{"formula": "LuAg2B6", "sg": "Cmmm, no. 65", "xc": "PET-OMAD-S (machine-learned potential)", "highest Gamma-point phonon wavenumber of the calculated cell [cm-1]": 807.7}
{"formula": "L21 AlFeCo2", "xc": "SevenNet-0 (machine-learned potential)", "mean atomic volume [Å^3/atom]": 11.6}
{"formula": "TaNbV2O10", "sg": "P4", "case": "N substituting for O (site 1 of 4), 5% N", "xc": "DFT-PBEsol", "unit cell dimension a [Å]": 6.811, "cell parameter along the c axis [Å]": 3.992, "average distance from the dopant site to its nearest neighbor [Å]": 1.742, "relative change in mean atomic volume [%]": 0.410}
{"formula": "AlIrCu", "sg": "Pmmm, no. 47", "case": "point defect Ag_Cu, 1/8 substitution", "xc": "DFT-PBEsol", "density of states within about 0.4 eV of the Fermi energy [states/eV per atom]": 0.357}
{"formula": "NbTaC2", "sg": "P-6m2, no. 187", "xc": "DFT-PBEsol", "mean atomic volume [Å^3/atom]": 11.3}
{"formula": "Cr3Si-type OsMo3", "case": "point defect Pt_Os, 1/8 substitution", "xc": "DFT-r2SCAN", "unit cell dimension a [Å]": 4.977, "mean dopant–neighbour distance over the 12 closest atoms [Å]": 2.807, "relative change in mean atomic volume [%]": 0.153}
{"formula": "NbTi5(010) slab", "sg": "Cm, no. 8", "case": "4.3 Å thick film", "xc": "optB88-vdW", "E_vac − EF [eV]": 3.58}
{"formula": "2H-WTe2", "sg": "P63/mmc", "case": "sheet, 2 layers", "xc": "vdW-DF-cx", "VBM depth below vacuum [eV]": 4.82}
{"formula": "Sn4Ge10SiC", "sg": "Pm, no. 6", "xc": "DFT (LDA)", "remark": "doubtful: it includes the strain energy of another functional's geometry", "ΔEf [eV atom⁻¹]": 0.24}
{"formula": "Zr3CeO8", "sg": "Pm-3m, no. 221", "xc": "DFT-r2SCAN", "mean atomic volume [Å^3/atom]": 11.6}
{"formula": "TaWMo2Si8", "sg": "Cmm2", "xc": "DFT-PBEsol", "remark": "without LO-TO splitting", "highest Γ-point phonon frequency [cm-1]": 418}
{"formula": "Al6Te3Se2S", "case": "sheet", "xc": "LAK", "remark": "doubtful: it includes the strain energy of another functional's geometry", "ΔEf [eV atom⁻¹]": -0.57}
{"formula": "D03 Cu3Al", "sg": "Fm-3m", "case": "Pt substituting for Cu (next to 4 Al and 4 Cu), 1 in 24", "xc": "DFT (LDA)", "remark": "doubtful: the k-mesh, or the interpolation on it, may be too coarse", "density of states within about 0.4 eV of the Fermi energy [states/eV per atom]": 0.263}
{"formula": "BST50", "sg": "Cm, no. 8", "case": "point defect Ca_Ba, 1/4 substitution", "xc": "SCAN", "remark": "doubtful: it includes the strain energy of another functional's geometry", "ΔE_sub [eV]": 0.24}
{"formula": "Ca3AsBr3", "sg": "Pm-3m, no. 221", "xc": "LAK", "ΔEf [eV atom⁻¹]": -2.10}
{"formula": "Ta2HfC3", "sg": "Immm, no. 71", "case": "point defect Si_C (site 1 of 2), -1.5% (001) biaxial strain ({110} of the parent cubic lattice), 1 out of 15 replaced", "xc": "DFT-r2SCAN", "density of states within about 0.4 eV of the Fermi energy [states/eV per atom]": 0.265}